Q: What does B3LYP-D4/C-PCM give for the second transition state in the aqueous cleavage of the Si-O bond of Si(OH)3-OSi(NH2)3 (a cluster model of silicon oxynitride) by HF (3 further explicit waters, etchant at 1 mol/L, associative path; at this point: Si-O breaks)?
A: The Si-O distance (bond to the leaving group) is 2.386 Å and the magnitude of the imaginary frequency is 87 cm-1.

Q: What does B3LYP-D4/C-PCM give for the first intermediate species in the mechanism by which HF2⁻ splits the Si–O linkage of Si(OH)2F–OSiH3 (a molecular cluster model of SiO2) in water (4 further explicit waters, etchant at 1 mol/L, associative path; at this point: adduct)?
A: The Si-O distance (bond to the leaving group) is 1.679 Å.

Task: estimate the B3LYP-D4/C-PCM result for the third transition state for Si–O bond cleavage in Si(OH)F2-OSiH3 (SiO2 cluster model) by H3PO4 in water (4 further explicit waters, etchant at 1 mol/L, associative path; at this point: Si-O breaks).
Answer: Si-O distance (bond to the leaving group) 2.282 Å and magnitude of the imaginary frequency 133 cm-1

Q: What does B3LYP-D4/C-PCM give for TS2 for aqueous Si–O hydrolysis of Si(OH)F2-OSiH3 (SiO2 cluster model) by H2O (6 further explicit waters, in pure water, associative path; at this point: H transfer)?
A: The Si-O distance (bond to the leaving group) is 1.654 Å and the magnitude of the imaginary frequency is 381 cm-1.